According to r2SCAN+rVV10 with HSE06 band edges, Sb incorporated on the S sublattice in 2H-WS2 (under the most favourable growth conditions for the dopant, Δμ_Sb = 0 eV and Δμ_S = -1.37 eV relative to the elemental phases) (remark: not converged with the cell's size; not checked against measurements) has a formation energy with Fermi level at valence band top (charge -1) of 1.78 eV and a formation energy with Fermi level in mid gap of 0.99 eV.

According to r2SCAN+rVV10 with HSE06 band edges, Sn on Te's site in alpha-As2Te3 [C2/m] (on the 4i site with 3 As neighbours at a mean 2.80 Å, in the growth that favours it most, with chemical potentials relative to the elements of -0.57 eV for Sn and -0.01 eV for Te) (remark: not checked against measurements) has a formation energy with Fermi level at valence band top (charge 0) of 1.69 eV, a formation energy with Fermi level at valence band top (charge -1) of 2.01 eV, a formation energy with Fermi level at valence band top (charge -2) of 2.48 eV and a formation energy with Fermi level in mid gap of 1.63 eV.

According to hybrid DFT (HSE06), N on O's site in HfZrO4 [P-1] (an ordered alloy, on the 2i site with 1 Hf + 2 Zr + 1 O neighbours at a mean 2.20 Å, with the pure elements as reservoirs) (remark: an unsure finite-size correction; not checked against measurements) has a formation energy with Fermi level at valence band top (charge +5) of -1.86 eV.

At the r2SCAN with HSE06 band edges level, interstitial Ta in HfO2 [Pca21] (in the growth that favours it most, with chemical potentials relative to the elements of 0 eV for Ta) (remark: a lower state may be missing; not checked against measurements) shows a formation energy with Fermi level at valence band top (charge +3) of -4.11 eV, a formation energy with Fermi level at valence band top (charge +2) of -0.65 eV, a formation energy with Fermi level at valence band top (charge +1) of 2.85 eV, a formation energy with Fermi level at valence band top (charge 0) of 7.88 eV and a formation energy with Fermi level at valence band top (charge -1) of 12.77 eV.